At the r2SCAN level, Pb4GeS5 [No. 79] (-0.8% (001) biaxial strain) shows a strain normal to the (001) plane of 0.253 %.
At the r2SCAN level, W5Ta [No. 123] (-1% (001) biaxial strain) shows a strain normal to the (001) plane of 0.845 %.
At the r2SCAN level, CuAl8 [No. 139] (+1% (001) biaxial strain) shows a strain normal to the (001) plane of -0.517 %.
According to PBEsol, FeCo2Ge [No. 123] (+1.6% (001) biaxial strain) has a strain normal to the (001) plane of -2.109 %.
According to PBEsol, Mn8Co10NiPd [No. 139] (+1.2% (001) biaxial strain) has a strain normal to the (001) plane of -1.406 %.
At the r2SCAN level, stannite Cu2HgSnSe4 [I-42m] (-1% biaxial strain in the (001) plane) shows a strain normal to the (001) plane of 1.342 %.
At the r2SCAN level, La5Ag4Cd [No. 123] (+2% (001) biaxial strain) shows a strain normal to the (001) plane of -2.503 %.
At the r2SCAN level, Ta5Mn4Ni [P4/mmm] (+3% biaxial strain in the (001) plane) shows a strain normal to the (001) plane of -2.378 %.
At the r2SCAN level, PrMo2Si2C [No. 123] (-2.25% (001) biaxial strain) shows a strain normal to the (001) plane of 1.400 %.
According to PBEsol, TiTa4Fe5 [P4/mmm] (+1.2% biaxial strain in the (001) plane) has a strain normal to the (001) plane of -1.199 %.
At the r2SCAN level, Ag2CoSnS4 [No. 82] (-1% (001) biaxial strain) shows a strain normal to the (001) plane of 1.503 %.
According to HSE06, MgTa2O6 [P42/mnm] (-4.5% biaxial strain in the (001) plane) has a strain normal to the (001) plane of 3.281 %.